First-principles data

| Compound | Space group | System | Functional | Remark | Relaxation volume ΔV_rel of the -1 charge state, Fermi energy at the valence band edge [Å3] | Trace of the relaxation volume tensor for q = -1, EF at the CBM [Å3] | Formation energy shift per percent of tensile biaxial (001) strain, q = -1, at EF = EV [meV/%] | Strain derivative of the defect formation energy under uniaxial tension along [100], charge state -1, Fermi level at the VBM [meV/%] |
|---|---|---|---|---|---|---|---|---|
| theta-Al2O3 | C2/m | Mg on Al's site next to a vacancy of O, in its lowest form at each charge | HSE | not checked against measurements | 2.6 | -4.7 | -31 | -25 |